Calculated properties

With LAK + Boltzmann transport, we obtain for hcp Ru(0001) roughened by 0.75 monolayer of its own atoms on random lattice sites (mean of 2 samples, 101 Å² surface cell) (remark: the same calculation in r2SCAN missed its lab check) a surface diffuseness 1 − p (0 = fully specular) of 0.727 and a resistivity increase due to surface scattering times film thickness, per surface, for thick films of 5.21 μΩ cm nm.